Co, film with its surfaces parallel to the (0001) planes, ≈14 Å thick, Co → Ni substitution at the outermost Co sites by PBE -> net magnetic moment 1.33 μB/atom
HfTaSe4 (space group P2/m), sheet, 2 layers by PBE+D3(BJ) -> cleavage energy 0.55 J/m2
HP3-SiS₂ by PBE+D3 -> computed band gap 3.06 eV
zincblende GaBi by revPBE+D3(BJ) -> computed band gap 0.00 eV
hexagonal Al₄B₄N₄As₃P (space group P6̄m2) by PBE+D3(BJ) (remark: doubtful) -> elastic constant C44 9.67 GPa, Poisson's ratio (Hill average) 0.248
orthorhombic Ni₃PdPt₂Si₃ (space group Amm2) by PBE -> formation energy -0.55 eV/atom
orthorhombic Cd₃SeTe₂(010) surface (space group Imm2), film thickness 20.2 Å by PBEsol+D3(BJ) -> electron affinity 4.47 eV
CeAsS (space group P4/nmm), (100) surface, 3.9 Å film by PBEsol -> work function 4.32 eV